Simulation summary

Compound & Symmetry & Case & Theory & Remark & Result \\
\hline
tetragonal La$_2$MgN$_2$(110) surface & I4/mmm & 10.6 Å thick film & r²SCAN+SOC & - & density of states within about 0.2 eV of the Fermi energy 0.368 states/eV per atom \\
tetragonal Ge$_2$PdY$_2$(100) surface & P4/mbm & 10.1 Å thick film & HSE & - & density of states within about 0.2 eV of the Fermi energy 0.428 states/eV per atom \\
Zr2Si & I4/mmm & (100) surface, 7.7 Å film & SG4 & - & density of states within about 0.2 eV of the Fermi energy 1.177 states/eV per atom \\
tetragonal GaIn$_4$Ti$_5$(110) surface & P4/mmm & 6.2 Å thick film & r²SCAN+D3(BJ)-ATM & - & density of states within about 0.2 eV of the Fermi energy 1.254 states/eV per atom \\
La2Pd2Sn & P4/mbm & - & r²SCAN+SOC & - & density of states within about 0.2 eV of the Fermi energy 0.599 states/eV per atom \\
hexagonal Au$_2$Sb & P6$_3$/mmc & - & r²SCAN & - & density of states within about 0.2 eV of the Fermi energy 0.320 states/eV per atom \\
rhombohedral NiPd$_5$(10-10) surface & R32 & 4.0 Å thick film & HSE & - & density of states within about 0.2 eV of the Fermi energy 0.428 states/eV per atom; spin polarisation of the electronic states near the Fermi level -37.51 %; largest local magnetic moment (spin contribution) 1.608 Bohr magnetons \\
tetragonal Al$_3$MnNi$_2$ & P4/mmm & - & GGA-PBEsol & - & density of states within about 0.2 eV of the Fermi energy 0.448 states/eV per atom; spin polarisation of the electronic states near the Fermi level -17.35 %; G$_H$ 82.72 GPa; polycrystalline Young's modulus (Hill) 212.1 GPa; c$_{11}$ 259.8 GPa; c$_{12}$ 100.0 GPa \\
AlCo$_2$Si & - & (110)-oriented slab, around 8 Å in thickness, indices relative to the ordered structure's axes & r²SCAN & doubtful: a missing or small moment may come from starting with too little spin, or none & density of states within about 0.2 eV of the Fermi energy 0.797 states/eV per atom \\
RhNiP & P-62m & - & vdW-DF3-opt1 & - & density of states within about 0.2 eV of the Fermi energy 0.469 states/eV per atom \\
hexagonal B$_4$FeTa & P6/mmm & - & HSE & doubtful: the cells may be in different spin or electronic states, so their differences needn't come from the stated change & density of states within about 0.2 eV of the Fermi energy 0.232 states/eV per atom \\
cubic AlFeHfPt(110) surface & F-43m & 10.9 Å thick film & HSE & - & density of states within about 0.2 eV of the Fermi energy 0.192 states/eV per atom; spin polarisation of the electronic states near the Fermi level 39.89 %; largest local magnetic moment (spin contribution) 2.791 Bohr magnetons \\